Calculated properties

tetragonal K$_2$AgAlH$_6$ (space group I4/mmm) by r2SCAN meta-GGA -> electron density of states mass 1.9 m_e, effective density of conduction states at 300 K 6.7e+19 per cm³, distance to the next conduction band 2.93 eV, hole mass 0.41 m_e, hole density of states mass 0.84 m_e, effective density of valence states at 300 K 1.9e+19 per cm³
orthorhombic Sr$_2$ScInTe$_5$ (space group Cmc2$_1$) by r²SCAN+rVV10 -> volume 33 Å³/atom
orthorhombic Ti$_3$NSe (space group Cmcm) by r2SCAN meta-GGA -> mean Bader charge (Ti) 1.20 e, mean Bader charge (N) -1.95 e, mean Bader charge (Se) -1.65 e
tetragonal Pu$_2$Pt$_2$Sn (space group P4/mbm) by r2SCAN meta-GGA -> mean Bader basin volume (Pu) 20.1 Å³, mean Bader basin volume (Pt) 23.8 Å³, mean Bader basin volume (Sn) 25.7 Å³
CrFeIr2 (space group Pmmm) by r2SCAN meta-GGA -> states at the Fermi level 0.47 per eV per atom
KTlFeBr5 (space group C2/c) by HSE06 hybrid DFT -> sizes of the largest moments within atomic spheres (Fe) 3.91 μB, sizes of the largest moments within atomic spheres (Br) 0.14 μB
monoclinic InAl$_2$SnSe$_6$ (space group C2/c) by r²SCAN+rVV10 -> formation energy -0.7 eV/atom
rhombohedral Na$_4$SrSb$_2$ (space group R$\bar{3}$m) by r²SCAN + SOC -> valence spin splitting 0.00 meV, valence spin splitting coefficient α 0.00 eV Å, conduction spin splitting 0.00 meV, conduction spin splitting coefficient α 0.00 eV Å
UNi4Al (space group F-43m) by r2SCAN meta-GGA -> interband ε2 (0.5 eV) 66, interband ε2 (0.75 eV) 40, interband ε2 (1 eV) 41, interband ε2 (1.25 eV) 45, interband ε2 (1.5 eV) 26, interband ε2 (2 eV) 22
monoclinic CsMgVCl$_6$ (space group C2) by r²SCAN+U+rVV10 -> formation energy -1.9 eV/atom
hexagonal Ag$_2$SnV$_3$S$_6$ (space group P$\bar{6}$2m) by r2SCAN meta-GGA -> states at the Fermi level per eV per atom of its element (Ag 4d) 0.17, states at the Fermi level per eV per atom of its element (Sn 5s) 0.038, states at the Fermi level per eV per atom of its element (Sn 5p) 1.56, states at the Fermi level per eV per atom of its element (V 3d) 1.15, states at the Fermi level per eV per atom of its element (S 3p) 0.14
monoclinic K$_2$CrHf$_2$S$_6$ (space group C2/m) by r2SCAN meta-GGA -> field gradient Vzz (K) -2.53 ×10²¹ V/m², field gradient's asymmetry (K) 0.13, quadrupole coupling size (K) 3.69 MHz, highest NQR line (K) 1.85 MHz, field gradient Vzz (Cr) 7.09 ×10²¹ V/m², field gradient's asymmetry (Cr) 0.30
V6F13 (space group P-1) by r²SCAN+U -> net magnetic moment 0.3 μB/atom
monoclinic RhPdBi$_6$ (space group C2/m) by r²SCAN+rVV10 -> field gradient Vzz (Rh) 0.93 ×10²¹ V/m², field gradient's asymmetry (Rh) 0.81, field gradient Vzz (Pd) -0.58 ×10²¹ V/m², field gradient's asymmetry (Pd) 0.81, quadrupole coupling size (Pd) 9.22 MHz, highest NQR line (Pd) 2.52 MHz
tetragonal YAgCr$_2$O$_8$ (space group I$\bar{4}$m2) by r2SCAN meta-GGA -> bulk over shear modulus 3.42, longitudinal sound speed 5.55 km/s, transverse sound speed 2.54 km/s, mean sound speed 2.87 km/s, Debye temperature 360 K, minimum lattice thermal conductivity 1.1 W/(m K)
tetragonal SrCa$_2$B$_{18}$ (space group P4/mmm) by r2SCAN meta-GGA -> volume 10 Å³/atom